DFT results

TaNbAl6 intermetallic (P4/mmm)
functional: r2SCAN meta-GGA
energy of formation: -0.43 eV/atom

I41/amd Sn (100)/P-6m2 ZrTe (11-20) interface, lattice match 2
functional: r2SCAN+rVV10
work of separation: 1.26 J/m²
shortest distance across: 2.99 Å
contact potential: 0.405 eV

R-3m RbLuO2 (10-14)/P2/c ZnWO4 (110) interface
functional: r2SCAN+rVV10
work of separation: 1.20 J/m²
shortest distance across: 1.86 Å
interface dipole: -3.37 eV

P63/mmc MnSb(10-10) on Aea2 Si2CN4(100)
functional: r2SCAN+rVV10
shortest distance across: 1.94 Å
interface dipole: -0.790 eV